Calculated properties

Compound & Space group & System & Theory & Shortest N-Al interatomic distance [Å] \\
\hline
cubic PtAl2 & No. 225 & N_i defect, another low-energy site, N next to 4 Al, host Pt displaced off lattice sites, 0.94 Å from the nearest ideal Pt site & r2SCAN & 1.92 \\